Q: What does DD-r2SCAN give for Zn on Si's site in Si2N2O in Cmc21 (in its lowest form at each charge) (remark: not checked against measurements)?
A: The relaxation volume (charge -1, Fermi level at the valence band top) is 11.6 Å³ and the relaxation volume (charge -1, Fermi level at the conduction band bottom) is 1.5 Å³.